At the r2SCAN+rVV10 level, butanal adsorbed on β-Si3N4(0001) with 6.0 F and 6.0 NH per nm² (non-dissociative adsorption, θ = 0.67 nm⁻²) shows an E_def(surface) of 0.05 eV, a distortion energy of the adsorbate, E_dist,ads of 0.01 eV, an interaction energy of the deformed adsorbate and surface of -0.72 eV and an E_ads,nl (nonlocal dispersion part of the adsorption energy) of -0.28 eV.
At the r2SCAN+rVV10 level, CO/a-HfO₂ with 6.7 surface OH groups per nm² (non-dissociative adsorption, θ = 0.84 nm⁻²) (remark: one small patch, and a learned potential made the glass) shows an E_def(surface) of 0.05 eV, a distortion energy of the adsorbate, E_dist,ads of 0.00 eV, an interaction energy of the deformed adsorbate and surface of -0.53 eV, an E_ads,nl (nonlocal dispersion part of the adsorption energy) of -0.18 eV, a change in zero-point energy upon adsorption of 0.05 eV and a highest adsorbate harmonic frequency of 2195 cm⁻¹.
According to r2SCAN+rVV10, TaCl₅/a-Al₂O₃ with 7.2 surface OH groups per nm² (non-dissociative adsorption, θ = 0.90 nm⁻²) (remark: one small patch, and a learned potential made the glass; the surface is metastable, as it has a lower form; a bond of the surface opens) has an E_def(surface) of 4.50 eV, a distortion energy of the adsorbate, E_dist,ads of 1.82 eV, an interaction energy of the deformed adsorbate and surface of -8.45 eV, an E_ads,nl (nonlocal dispersion part of the adsorption energy) of -0.54 eV, a change in zero-point energy upon adsorption of 0.02 eV and a highest adsorbate harmonic frequency of 388 cm⁻¹.
At the r2SCAN+rVV10 level, H₂O₂ adsorbed on monolayer WSe₂ (freestanding) (non-dissociative adsorption, θ = 0.66 nm⁻²) shows an E_def(surface) of 0.00 eV, a distortion energy of the adsorbate, E_dist,ads of 0.01 eV, an interaction energy of the deformed adsorbate and surface of -0.24 eV, an E_ads,nl (nonlocal dispersion part of the adsorption energy) of -0.12 eV, a change in zero-point energy upon adsorption of 0.02 eV and a highest adsorbate harmonic frequency of 3680 cm⁻¹.
At the r2SCAN+rVV10 level, SiH₄ on θ-TaN(0001) with a full NH layer in place of the next N layer (non-dissociative adsorption, θ = 1.12 nm⁻²) (remark: an idealized termination) shows an E_def(surface) of 0.00 eV, a distortion energy of the adsorbate, E_dist,ads of 0.00 eV, an interaction energy of the deformed adsorbate and surface of -0.22 eV, an E_ads,nl (nonlocal dispersion part of the adsorption energy) of -0.16 eV, a change in zero-point energy upon adsorption of 0.03 eV and a highest adsorbate harmonic frequency of 2231 cm⁻¹.
According to r2SCAN+rVV10, EtCOOH adsorbed on bare Si(100), with buckled dimers (p(2×2)) (non-dissociative adsorption, θ = 0.85 nm⁻²) has an E_def(surface) of 0.33 eV, a distortion energy of the adsorbate, E_dist,ads of 2.79 eV, an interaction energy of the deformed adsorbate and surface of -4.79 eV and an E_ads,nl (nonlocal dispersion part of the adsorption energy) of -0.27 eV.
At the r2SCAN+rVV10 level, Me2S2 adsorbed on α-cristobalite SiO2(101) with 4.9 single silanols per nm² (non-dissociative adsorption, θ = 0.61 nm⁻²) shows an E_def(surface) of 0.14 eV, a distortion energy of the adsorbate, E_dist,ads of 0.01 eV, an interaction energy of the deformed adsorbate and surface of -0.75 eV and an E_ads,nl (nonlocal dispersion part of the adsorption energy) of -0.23 eV.
According to r2SCAN+rVV10, adsorbed NH₃ on a bare β-Ga₂O₃ (010) surface (non-dissociative adsorption, θ = 0.73 nm⁻²) (remark: the surface is metastable, as it has a lower form) has an E_def(surface) of 0.37 eV, a distortion energy of the adsorbate, E_dist,ads of 0.03 eV, an interaction energy of the deformed adsorbate and surface of -2.41 eV, an E_ads,nl (nonlocal dispersion part of the adsorption energy) of -0.14 eV, a change in zero-point energy upon adsorption of 0.13 eV and a highest adsorbate harmonic frequency of 3576 cm⁻¹.
According to r2SCAN+rVV10, GaEt3 adsorbed on hydroxylated bixbyite Y2O3(111), with 3.1 bridging OH per nm² (coverage 0.52 per nm², intact) has an E_def(surface) of 0.27 eV, a distortion energy of the adsorbate, E_dist,ads of 0.71 eV, an interaction energy of the deformed adsorbate and surface of -3.07 eV and an E_ads,nl (nonlocal dispersion part of the adsorption energy) of -0.57 eV.
At the r2SCAN+rVV10 level, O₂ on the clean bixbyite In₂O₃(111) surface (non-dissociative adsorption, θ = 0.56 nm⁻²) shows an E_def(surface) of 0.00 eV, a distortion energy of the adsorbate, E_dist,ads of 0.00 eV, an interaction energy of the deformed adsorbate and surface of -0.27 eV, an E_ads,nl (nonlocal dispersion part of the adsorption energy) of -0.13 eV, a change in zero-point energy upon adsorption of 0.02 eV and a highest adsorbate harmonic frequency of 1591 cm⁻¹.
According to r2SCAN+rVV10, EtI adsorbed on bare Ru(0001) (coverage 0.99 per nm², intact) (remark: at best metastable, as a reacted form is lower in r2SCAN+rVV10) has an E_def(surface) of 0.07 eV, a distortion energy of the adsorbate, E_dist,ads of 0.04 eV, an interaction energy of the deformed adsorbate and surface of -1.73 eV and an E_ads,nl (nonlocal dispersion part of the adsorption energy) of -0.50 eV.
At the r2SCAN+rVV10 level, atomic Cl adsorbed on Ir(111), with a quarter layer of O in fcc hollows (2×2) (coverage of 0.98 nm⁻²) shows an E_def(surface) of 0.06 eV, an interaction energy of the deformed adsorbate and surface of -3.13 eV, an E_ads,nl (nonlocal dispersion part of the adsorption energy) of -0.20 eV, a change in zero-point energy upon adsorption of 0.03 eV and a highest adsorbate harmonic frequency of 335 cm⁻¹.
According to r2SCAN+rVV10, H₂S on the bare copper (111) surface (non-dissociative adsorption, θ = 1.14 nm⁻²) has an E_def(surface) of 0.05 eV, a distortion energy of the adsorbate, E_dist,ads of 0.00 eV, an interaction energy of the deformed adsorbate and surface of -0.63 eV, an E_ads,nl (nonlocal dispersion part of the adsorption energy) of -0.20 eV, a change in zero-point energy upon adsorption of 0.06 eV and a highest adsorbate harmonic frequency of 2627 cm⁻¹.
At the r2SCAN+rVV10 level, CoCp(CO)2 adsorbed on Si0.5Ge0.5(100)-(2×1), with one H on each dimer atom (non-dissociative adsorption, θ = 0.82 nm⁻²) (remark: one random arrangement of the alloy) shows an E_def(surface) of 0.01 eV, a distortion energy of the adsorbate, E_dist,ads of 0.00 eV, an interaction energy of the deformed adsorbate and surface of -0.45 eV and an E_ads,nl (nonlocal dispersion part of the adsorption energy) of -0.34 eV.
According to r2SCAN+rVV10, the O₃/In₀.₅Ga₀.₅As(110) adsorption system with a bare substrate (non-dissociative adsorption, θ = 0.69 nm⁻²) (remark: the alloy is an ordered stand-in; at best metastable, as a reacted form is lower in r2SCAN+rVV10) has an E_def(surface) of 0.97 eV, a distortion energy of the adsorbate, E_dist,ads of 1.33 eV, an interaction energy of the deformed adsorbate and surface of -4.71 eV, an E_ads,nl (nonlocal dispersion part of the adsorption energy) of -0.18 eV, a change in zero-point energy upon adsorption of 0.02 eV and a highest adsorbate harmonic frequency of 857 cm⁻¹.
At the r2SCAN+rVV10 level, PH₃ adsorbed on TiN(111) with a full monolayer of O at the next N lattice sites and 1/3 ML H bonded to the O (non-dissociative adsorption, θ = 1.08 nm⁻²) (remark: an idealized termination) shows an E_def(surface) of 0.02 eV, a distortion energy of the adsorbate, E_dist,ads of 0.01 eV, an interaction energy of the deformed adsorbate and surface of -0.39 eV, an E_ads,nl (nonlocal dispersion part of the adsorption energy) of -0.15 eV, a change in zero-point energy upon adsorption of 0.05 eV and a highest adsorbate harmonic frequency of 2440 cm⁻¹.
According to r2SCAN+rVV10, Hf(NMe2)4 adsorbed on amorphous Si2N2O with 1.7 NH2, 3.4 OH and 3.4 NH per nm² (non-dissociative adsorption, θ = 0.85 nm⁻²) (remark: one small patch, and a learned potential made the glass; the surface is metastable, as it has a lower form) has an E_def(surface) of 0.33 eV, a distortion energy of the adsorbate, E_dist,ads of 0.62 eV, an interaction energy of the deformed adsorbate and surface of -2.29 eV and an E_ads,nl (nonlocal dispersion part of the adsorption energy) of -0.80 eV.
According to r2SCAN+rVV10, DMAS on bare Ta(110) (non-dissociative adsorption, θ = 0.81 nm⁻²) (remark: at best metastable, as a reacted form is lower in r2SCAN+rVV10) has an E_def(surface) of 0.31 eV, a distortion energy of the adsorbate, E_dist,ads of 2.27 eV, an interaction energy of the deformed adsorbate and surface of -5.78 eV and an E_ads,nl (nonlocal dispersion part of the adsorption energy) of -0.51 eV.
According to r2SCAN+rVV10, pyrrole adsorbed on bare RuAl(110) (non-dissociative adsorption, θ = 1.00 nm⁻²) has an E_def(surface) of 0.24 eV, a distortion energy of the adsorbate, E_dist,ads of 1.99 eV, an interaction energy of the deformed adsorbate and surface of -4.02 eV and an E_ads,nl (nonlocal dispersion part of the adsorption energy) of -0.50 eV.
According to r2SCAN+rVV10, atomic Cl adsorbed on InP(100)-(2×2), ending in P dimers with one H each (coverage of 0.72 nm⁻²) (remark: a self-trapped state could be lower; the gap nearly closes, so it's sensitive to the cell and method) has an E_def(surface) of 0.50 eV, an interaction energy of the deformed adsorbate and surface of -2.91 eV, an E_ads,nl (nonlocal dispersion part of the adsorption energy) of -0.14 eV, a change in zero-point energy upon adsorption of 0.02 eV and a highest adsorbate harmonic frequency of 188 cm⁻¹.
According to r2SCAN+rVV10, Hf(NMe2)4 adsorbed on a free monolayer of MoS2 (non-dissociative adsorption, θ = 0.72 nm⁻²) has an E_def(surface) of 0.00 eV, a distortion energy of the adsorbate, E_dist,ads of 0.43 eV, an interaction energy of the deformed adsorbate and surface of -1.16 eV and an E_ads,nl (nonlocal dispersion part of the adsorption energy) of -0.80 eV.
According to r2SCAN+rVV10, SiMe3(NHSiMe3) adsorbed on a free monolayer of h-BN (non-dissociative adsorption, θ = 0.74 nm⁻²) has an E_def(surface) of 0.00 eV, a distortion energy of the adsorbate, E_dist,ads of 0.04 eV, an interaction energy of the deformed adsorbate and surface of -0.53 eV and an E_ads,nl (nonlocal dispersion part of the adsorption energy) of -0.38 eV.
According to r2SCAN+rVV10, SiH₃ on clean Ge(100)-p(2×2) with buckled dimers (non-dissociative adsorption, θ = 0.78 nm⁻²) has an E_def(surface) of 0.65 eV, a distortion energy of the adsorbate, E_dist,ads of 0.01 eV, an interaction energy of the deformed adsorbate and surface of -3.05 eV, an E_ads,nl (nonlocal dispersion part of the adsorption energy) of -0.14 eV, a change in zero-point energy upon adsorption of 0.09 eV and a highest adsorbate harmonic frequency of 2217 cm⁻¹.
According to r2SCAN+rVV10, Ti(OiPr)4 adsorbed on bare W(110) (coverage 0.67 per nm², intact) has an E_def(surface) of 0.57 eV, a distortion energy of the adsorbate, E_dist,ads of 4.14 eV, an interaction energy of the deformed adsorbate and surface of -8.57 eV and an E_ads,nl (nonlocal dispersion part of the adsorption energy) of -1.52 eV.
At the r2SCAN+rVV10 level, InEt3 adsorbed on bare amorphous InGaZnO4 (non-dissociative adsorption, θ = 0.86 nm⁻²) (remark: one small patch, and a learned potential made the glass; at best metastable, as a reacted form is lower in r2SCAN+rVV10) shows an E_def(surface) of 0.37 eV, a distortion energy of the adsorbate, E_dist,ads of 0.55 eV, an interaction energy of the deformed adsorbate and surface of -3.00 eV and an E_ads,nl (nonlocal dispersion part of the adsorption energy) of -0.54 eV.